| formula | symmetry | system | method | result |
|---|---|---|---|---|
| OsRuAs4 | No. 10 | - | DFT-PBE | isotropic shear modulus μ (Hill approximation) 112.7 GPa; VRH Young's modulus 273.2 GPa; Poisson's ratio (Hill) 0.212; longitudinal wave velocity of the polycrystalline aggregate 5.709 km/s; transverse sound velocity vt of the polycrystalline aggregate 3.450 km/s |
| ordered Sc0.5Ga0.5N | No. 166 | -1% biaxial strain parallel to (0001) | DFT (LDA) | V/N 10.0 A^3/atom |